First-principles data

Calculations on HCl on partially silylated alpha-cristobalite SiO₂(101) with 2.4 OSiMe3 and 2.4 OH per nm² (undissociated, 0.61 molecules/nm²) with rev-vdW-DF2//r2SCAN+rVV10 (remark: not checked against measurements; distant slab atoms move, so it may depend on the cell's size; one of several forms of this termination) yield an electronic adsorption energy ΔE_ads, exothermic negative of -0.48 eV.